DFT results

Crystal & Symmetry & Theory & E$_{form}$ [eV per atom] \\
\hline
Ge$_2$Se$_3$ & No. 166 & vdW-DF3-opt2 & -0.2 \\
Cs$_2$GeI$_2$Cl$_2$ & No. 63 & r2SCAN+rVV10 & -1.5 \\
BO & No. 58 & r²SCAN & -1.9 \\
K$_2$CdSnTeSeS$_2$ & No. 1 & r2SCANh & -1.0 \\